DFT results

* rhombohedral Cr2Ta2C3 (10-17) (R-3m): r2SCAN meta-GGA (remark: on (10−17), O next to Ta, H to C and Ta) barrier to splitting adsorbed H2O in r2SCAN 0.57 eV, transition-state energy for splitting H2O in r2SCAN -0.191 eV
* BiSc11W12O48 (P2/m): r²SCAN+U density 7.15 g/cm³
* rhombohedral RhFe53 (R32): r2SCAN meta-GGA computed band gap 0.00 eV
* triclinic TiCa4N4 (P-1): r²SCANh formation energy -1.35 eV per atom